Calculated properties

AuCrS4 (space group P2/m) by DFT-r2SCAN → electric field gradient Vzz at Cr -0.66 ×10²¹ V/m², ηQ(Cr) 0.87, magnitude of e²qQ/h at the Cr site 2.40 MHz, max. NQR freq. (Cr) 1.34 MHz
GdI4Tl (space group P-1) by r2SCAN+rVV10 → μ_0M_s 0.35 T
Ga2Rh5Y2Zn (space group P4/mbm) by DFT-r2SCAN → mean Bader effective charge QB of Y 1.72 e, mean Bader effective charge QB of Rh -0.84 e, mean Bader effective charge QB of Zn 0.29 e, mean Bader effective charge QB of Ga 0.22 e
GaZr2 (space group P6_3/mmc) by DFT-r2SCAN → real part ε1 of the complex permittivity for 633 nm light 6.2, imaginary part of the relative permittivity at 633 nm 20